Calculated properties

With r2SCAN with semicore states, we obtain for an O atom (bonded to 1 In, 2 Ga and 1 Zn at 1.88 to 2.29 Å) in a-InGaZnO4 (defect-free, melt-quenched sample 7) (remark: such values missed their lab check; a learned potential made the glass) an electric quadrupole coupling constant C_Q of the O-17 nucleus of -3.04 MHz.